DFT results

MgLaCoAl2 (P4/mmm), neutral Al vacancy, 30-atom cell by SOGGA => density of states within about 0.4 eV of the Fermi level 0.542 states/eV per atom
ScInTe₂ (R3m, No. 160), neutral indium vacancy (V_In), supercell of 28 atoms by DFT (LDA) => density of states within about 0.4 eV of the Fermi level 0.175 states/eV per atom
RhCo2Ni (P4mm) by DFT (r2SCAN) => density of states within about 0.4 eV of the Fermi level 0.948 states/eV per atom, spin polarisation near the Fermi level -59.98 %, largest spin moment on one atom 2.007 μB
Ti₂GaC MAX phase, iridium replacing gallium (Ir_Ga), 1 out of 8 by DFT (r2SCAN) => density of states within about 0.4 eV of the Fermi level 0.470 states/eV per atom
B2 TiRu, scandium replacing ruthenium (Sc_Ru), 6.25% Sc doping by hybrid DFT (HSE06) => density of states within about 0.4 eV of the Fermi level 0.302 states/eV per atom
Ti3WAl2C2 (P3m1), Mo substituting for Ti (site 2 of 3), 1 in 12 by DFT (r2SCAN) => density of states within about 0.4 eV of the Fermi level 0.413 states/eV per atom
SrCa₃Zn₈ (Cm, No. 8), neutral zinc vacancy (V_Zn) (site 2 of 4), supercell of 36 atoms by BEEF-vdW => density of states within about 0.4 eV of the Fermi level 0.566 states/eV per atom
CoRhCu2Al4 (Cmm2) by HSE12s => density of states within about 0.4 eV of the Fermi level 0.089 states/eV per atom
AgInGa₂ (P4/mmm, No. 123), zinc replacing silver (Zn_Ag), 1 out of 8 by DFT (r2SCAN) => density of states within about 0.4 eV of the Fermi level 0.344 states/eV per atom
Ca₅Ag (C2/m, No. 12), neutral calcium vacancy (V_Ca) (12-fold site), supercell of 36 atoms by optB88-vdW => density of states within about 0.4 eV of the Fermi level 1.066 states/eV per atom
PtPd₂Te₆ (P3̄m1, No. 164), neutral interstitial carbon (Cᵢ), supercell of 36 atoms by hybrid DFT (HSE06) => density of states within about 0.4 eV of the Fermi level 0.342 states/eV per atom
TiNb3Co8 (P3m1) by BEEF-vdW => density of states within about 0.4 eV of the Fermi level 1.536 states/eV per atom, spin polarisation near the Fermi level -14.61 %, largest spin moment on one atom 1.141 μB
CuAl₅ (P3̄m1, No. 164) by DFT (LDA) => density of states within about 0.4 eV of the Fermi level 0.396 states/eV per atom
Sc₈As₃Te₄S (R3̄m, No. 166) by DFT (PBEsol) => density of states within about 0.4 eV of the Fermi level 0.459 states/eV per atom
Ca₄AlSn₃ (C2/c, No. 15), sodium replacing calcium (Na_Ca), 1 out of 16 by DFT (PBEsol) (remark: doubtful) => density of states within about 0.4 eV of the Fermi level 0.322 states/eV per atom
Ca₄Sn₂N (I4₁/amd, No. 141), oxygen replacing nitrogen (O_N), 1 out of 4 by DFT (LDA) => density of states within about 0.4 eV of the Fermi level 0.476 states/eV per atom
Ga₆N₃P₂As (Pm, No. 6), neutral nitrogen vacancy (V_N) (site 3 of 3), supercell of 24 atoms by r²SCAN+D4 => density of states within about 0.4 eV of the Fermi level 0.130 states/eV per atom
corundum-type titanium sesquioxide (R3̄c, No. 167), hafnium replacing titanium (Hf_Ti), 1 out of 16 by HISS => density of states within about 0.4 eV of the Fermi level 0.060 states/eV per atom
Ba2Zn2GeSn (P-6m2), Ga substituting for Sn, 1 in 4 by r²SCAN+SOC (remark: doubtful: the average over energy may be far from the value at the Fermi level itself, and can even change the other way) => density of states within about 0.4 eV of the Fermi level 0.345 states/eV per atom
CaZn₂Ga₃ (P6/mmm, No. 191) by HISS => density of states within about 0.4 eV of the Fermi level 0.276 states/eV per atom
VIr8 (I4/mmm), neutral Ir vacancy (next to 10 Ir and 2 V), 27-atom cell by DFT (r2SCAN) => density of states within about 0.4 eV of the Fermi level 0.921 states/eV per atom
Ra₂VNbO₆ (Fm3̄m, No. 225) by DFT (r2SCAN) (remark: not the ground state) => density of states within about 0.4 eV of the Fermi level 0.226 states/eV per atom, spin polarisation near the Fermi level 99.54 %, largest spin moment on one atom 1.607 μB
Nb₂Cr₃Co (R3̄m, No. 166) by TM => density of states within about 0.4 eV of the Fermi level 1.338 states/eV per atom
Zr₂S (P3̄m1, No. 164) by DFT (r2SCAN) => density of states within about 0.4 eV of the Fermi level 0.432 states/eV per atom, shear modulus (Hill average) 53.65 GPa, Young's modulus (Hill average) 141.1 GPa, elastic constant C11 193.7 GPa, elastic constant C12 80.18 GPa, elastic constant C13 98.96 GPa